{"formula": "clean rutile GeO2(110) slab", "case": "ordered monolayer of the phosphonic acid C10H6F17O3P (R-PO(OH)2 → RPO3H* + H*, R = 1H,1H,2H,2H-perfluorodecyl, H* on a surface anion), 2-molecule cell, 2.24 molecules/nm²", "xc": "optB88-vdW on rev-vdW-DF2 geometries", "remark": "this kind of calculation missed its lab check; sensitive to the slab's thickness; such changes were mostly too negative; protons moved, so the layer isn't quite the equation's product", "WF shift vs. uncoated substrate (flat-band vacuum-level step) [eV]": -0.85}
{"formula": "bare rutile SnO2(110)", "case": "ordered monolayer of the sulfonic acid C8H18O3S (R-SO3H → RSO3* + H*, R = octyl, H* on a surface anion), 2.33 molecules per nm², 1 per cell", "xc": "r²SCAN+rVV10 on rev-vdW-DF2 geometries", "remark": "this kind of calculation missed its lab check; sensitive to the slab's thickness; such changes were mostly too negative", "WF shift vs. uncoated substrate (flat-band vacuum-level step) [eV]": -1.25}
{"formula": "bare CoSi2(111), ending in a Si-Co-Si trilayer", "case": "ordered monolayer of the thiol C4H10S (R-SH → RS* + ½ H2, R = butyl), 2-molecule cell, 4.1 molecules/nm²", "xc": "BEEF-vdW on rev-vdW-DF2 geometries", "remark": "this kind of calculation missed its lab check; such changes were mostly too negative", "WF shift vs. uncoated substrate [eV]": -1.77}
{"formula": "clean Al(111)", "case": "ordered monolayer of the thiol C8H18S (R-SH → RS* + ½ H2, R = octyl), 1-molecule cell, 4.84 molecules/nm²", "xc": "r²SCAN+rVV10 on rev-vdW-DF2 geometries", "remark": "this kind of calculation missed its lab check; such changes were mostly too negative; a thicker slab binds a little more weakly", "WF shift vs. uncoated substrate [eV]": -0.95}
{"formula": "clean Mo(110)", "case": "ordered monolayer of the amine C6H7N (R-NH2 → RNH2*, R = phenyl), 2-molecule cell, 4.09 molecules/nm²", "xc": "optB88-vdW on rev-vdW-DF2 geometries", "remark": "this kind of calculation missed its lab check; such changes were mostly too negative; noisy by about 0.05 eV", "WF shift vs. uncoated substrate [eV]": -2.11}
{"formula": "clean Nb(110)", "case": "ordered monolayer of the thiol C10H5F17S (R-SH → RS* + ½ H2, R = 1H,1H,2H,2H-perfluorodecyl), 1-molecule cell, 3.26 molecules/nm²", "xc": "BEEF-vdW on rev-vdW-DF2 geometries", "remark": "this kind of calculation missed its lab check; such changes were mostly too negative", "WF shift vs. uncoated substrate [eV]": 0.23}
{"formula": "clean monoclinic ZrO2(001)", "case": "ordered monolayer of the amine C10H6F17N (R-NH2 → RNH2*, R = 1H,1H,2H,2H-perfluorodecyl), 1-molecule cell, 3.73 molecules/nm²", "xc": "optB88-vdW on rev-vdW-DF2 geometries", "remark": "this kind of calculation missed its lab check; such changes were mostly too negative; the surface may rebuild to a lower form", "WF shift vs. uncoated substrate (flat-band vacuum-level step) [eV]": -1.41}
{"formula": "4H-SiC(0001) with one OH on every top-layer Si atom", "case": "ordered monolayer of the aminosilane C12H29NSi (O-H* + R-SiMe2(NMe2) → O-SiMe2R* + HNMe2, R = octyl), 1-molecule cell, 2.04 molecules/nm²", "xc": "r²SCAN+rVV10 on rev-vdW-DF2 geometries", "remark": "this kind of calculation missed its lab check; on the hexagonally stacked one of this polytype's two terraces; such changes were mostly too negative; the uncoated slab has two close forms, which differ in work function", "WF shift vs. uncoated substrate (flat-band vacuum-level step) [eV]": 0.08}
{"formula": "bare WC(0001), ending in W", "case": "ordered monolayer of the phosphonic acid C4H11O3P (R-PO(OH)2 → RPO3H* + ½ H2, R = butyl), 2-molecule cell, 3.9 molecules/nm²", "xc": "optB88-vdW on rev-vdW-DF2 geometries", "remark": "this kind of calculation missed its lab check; such changes were mostly too negative; noisy by about 0.05 eV", "WF shift vs. uncoated substrate [eV]": -2.74}
{"formula": "bare β-Ga2O3(010)", "case": "ordered monolayer of the carboxylic acid C13H26O2 (R-COOH → RCOO* + H*, R = dodecyl, H* on a surface anion), 2.91 molecules per nm², 2 per cell", "xc": "BEEF-vdW on rev-vdW-DF2 geometries", "remark": "this kind of calculation missed its lab check; such changes were mostly too negative", "WF shift vs. uncoated substrate (flat-band vacuum-level step) [eV]": -1.45}
{"formula": "bare Pd(111)", "case": "ordered monolayer of the phosphonic acid C10H6F17O3P (R-PO(OH)2 → RPO3H* + ½ H2, R = 1H,1H,2H,2H-perfluorodecyl), 3.05 molecules per nm², 1 per cell", "xc": "rev-vdW-DF2", "remark": "this kind of calculation missed its lab check; r2SCAN+rVV10's magnetism here may be an artefact; such changes were mostly too negative", "WF shift vs. uncoated substrate [eV]": 0.44}
{"formula": "clean Pt(111)", "case": "ordered monolayer of the sulfonic acid C10H5F17O3S (R-SO3H → RSO3* + ½ H2, R = 1H,1H,2H,2H-perfluorodecyl), 1-molecule cell, 3 molecules/nm²", "xc": "r²SCAN+rVV10 on rev-vdW-DF2 geometries", "remark": "this kind of calculation missed its lab check; such changes were mostly too negative", "WF shift vs. uncoated substrate [eV]": -0.18}
{"formula": "clean Rh(111)", "case": "ordered monolayer of the phosphonic acid C11H25O3P (R-PO(OH)2 → RPO3H* + ½ H2, R = undecyl), 1-molecule cell, 3.22 molecules/nm²", "xc": "rev-vdW-DF2", "remark": "this kind of calculation missed its lab check; such changes were mostly too negative", "WF shift vs. uncoated substrate [eV]": -1.31}
{"formula": "clean θ-TaN(0001) slab terminated in Ta", "case": "ordered monolayer of the thiol C4H10S (R-SH → RS* + ½ H2, R = butyl), 2-molecule cell, 3.84 molecules/nm²", "xc": "r²SCAN+rVV10 on rev-vdW-DF2 geometries", "remark": "this kind of calculation missed its lab check; such changes were mostly too negative", "WF shift vs. uncoated substrate [eV]": -2.01}
{"formula": "bare rutile TiO2(110)", "case": "ordered monolayer of C6H6O (R-OH → RO* + H*, R = phenyl, H* on a surface anion), 3.49 molecules per nm², 2 per cell", "xc": "r²SCAN+rVV10 on rev-vdW-DF2 geometries", "remark": "this kind of calculation missed its lab check; sensitive to the slab's thickness; such changes were mostly too negative", "WF shift vs. uncoated substrate (flat-band vacuum-level step) [eV]": -1.00}
{"formula": "clean Ru(10-10)", "case": "ordered monolayer of the phosphonic acid C8H19O3P (R-PO(OH)2 → RPO3H* + ½ H2, R = octyl), 1-molecule cell, 4.36 molecules/nm²", "xc": "optB88-vdW on rev-vdW-DF2 geometries", "remark": "this kind of calculation missed its lab check; such changes were mostly too negative; noisy by about 0.05 eV", "WF shift vs. uncoated substrate [eV]": -1.53}
{"formula": "bare tetragonal SrTiO3(001), TiO2-ended", "case": "ordered monolayer of the phosphonic acid C8H19O3P (R-PO(OH)2 → RPO3H* + H*, R = octyl, H* on a surface anion), 2.2 molecules per nm², 2 per cell", "xc": "rev-vdW-DF2", "remark": "this kind of calculation missed its lab check; such changes were mostly too negative", "WF shift vs. uncoated substrate (flat-band vacuum-level step) [eV]": -0.67}
{"formula": "clean Ta(110)", "case": "ordered monolayer of the thiol C11H24OS (R-SH → RS* + ½ H2, R = 11-hydroxyundecyl), 1-molecule cell, 4.35 molecules/nm²", "xc": "BEEF-vdW on rev-vdW-DF2 geometries", "remark": "this kind of calculation missed its lab check; such changes were mostly too negative; its size may be too small, as electrons may leak into the layer", "WF shift vs. uncoated substrate [eV]": -3.11}
{"formula": "bare MgO(100)", "case": "ordered monolayer of the alcohol C8H18O (R-OH → RO* + H*, R = octyl, H* on a surface anion), 3.25 molecules per nm², 2 per cell", "xc": "optB88-vdW on rev-vdW-DF2 geometries", "remark": "this kind of calculation missed its lab check; such changes were mostly too negative; protons moved, so the layer isn't quite the equation's product", "WF shift vs. uncoated substrate (flat-band vacuum-level step) [eV]": -0.11}
{"formula": "clean RuAl(110)", "case": "ordered monolayer of the thiol C6HF5S (R-SH → RS* + ½ H2, R = pentafluorophenyl), 1-molecule cell, 2.66 molecules/nm²", "xc": "rev-vdW-DF2", "remark": "this kind of calculation missed its lab check; r2SCAN+rVV10's magnetism here may be an artefact; such changes were mostly too negative; a packing with broken molecules is lower, so the layer may not last", "WF shift vs. uncoated substrate [eV]": 0.21}
{"formula": "clean Cu(100)", "case": "ordered monolayer of the alcohol C4H10O (R-OH → RO* + ½ H2, R = butyl), 1-molecule cell, 3.94 molecules/nm²", "xc": "r²SCAN+rVV10 on rev-vdW-DF2 geometries", "remark": "this kind of calculation missed its lab check; such changes were mostly too negative", "WF shift vs. uncoated substrate [eV]": -1.35}
{"formula": "bare Ir(111)", "case": "ordered monolayer of the carboxylic acid C11H5F17O2 (R-COOH → RCOO* + ½ H2, R = 1H,1H,2H,2H-perfluorodecyl), 2.24 molecules per nm², 1 per cell", "xc": "BEEF-vdW on rev-vdW-DF2 geometries", "remark": "this kind of calculation missed its lab check; such changes were mostly too negative", "WF shift vs. uncoated substrate [eV]": -0.91}
{"formula": "clean W(110)", "case": "ordered monolayer of the carboxylic acid C12H24O2 (R-COOH → RCOO* + ½ H2, R = undecyl), 1-molecule cell, 4.72 molecules/nm²", "xc": "rev-vdW-DF2", "remark": "this kind of calculation missed its lab check; such changes were mostly too negative; a carboxylate has bent over, and binds through its carbon too", "WF shift vs. uncoated substrate [eV]": -1.09}
{"formula": "bare α-Al2O3(0001) slab", "case": "ordered monolayer of the phosphonic acid C11H26NO3P (R-PO(OH)2 → RPO3H* + H*, R = 11-aminoundecyl, H* on a surface anion), 1-molecule cell, 5.11 molecules/nm²", "xc": "BEEF-vdW on rev-vdW-DF2 geometries", "remark": "this kind of calculation missed its lab check; such changes were mostly too negative; protons moved, so the layer isn't quite the equation's product; includes a rearrangement of the surface", "WF shift vs. uncoated substrate (flat-band vacuum-level step) [eV]": -0.18}